Crystal & Case & Theory & Remark & Result \\
\hline
Si$_2$H$_6$(ads) → 2 SiH$_3$(ads) on Mo(110) with 8.0 preadsorbed O atoms per nm² & lateral cell area: 1.12 nm² & optB88-vdW//rev-vdW-DF2 & not checked against measurements; the layer rearranges into a higher form than its reference, and a lower one may exist; an adsorbate has partly split; an adsorbed state may be short-lived; it may split as it lands & energy of reaction with all species adsorbed separately -0.32 eV \\
bare Ru(0001) surface & reaction Ta(NMe2)5 → C10H29N5Ta* + H* (by C-H scission; Ta(NMe2)5 = pentakis(dimethylamido)tantalum), slab cell with a surface area of 1.01 nm² & RPBE//r2SCAN+rVV10 & not checked against measurements & annealed-surface reaction energy, separated reactants to adsorbed products 1.76 eV \\